## β-Ga2O3 (C2/m), Pt on Ga's site, charge 0, spin 1/2, on the Ga site with 6 O at a mean 2.00 Å, about C1 symmetry, nucleus: Ga with 6 O at 1.94 to 2.06 Å, 3.1 Å from the atom with the most spin
HSE06 hybrid DFT results
remark: the sign means little, as η is near 1
⁶⁹Ga quadrupole coupling constant: 6.78 MHz
η: 0.97

## wurtzite GaN (P63mc), Fe on Ga's site next to P on N's site, charge 0, spin 5/2, about C3v symmetry, nucleus: Ga with 4 N at 1.93 to 1.96 Å, 2.94 Å from the atom with the most spin, mean of 3 alike
HSE06 hybrid DFT results
⁶⁹Ga quadrupole coupling constant: -6.73 MHz
η: 0.21
net spin within the atom's Voronoi cell: 0.007 electrons
spin-up minus spin-down s occupation in the atom's PAW sphere: 0.002 electrons
p contribution to the site's PAW-sphere spin magnetisation: 0.002 electrons
d-orbital spin population in the atom's PAW sphere: 0.004 electrons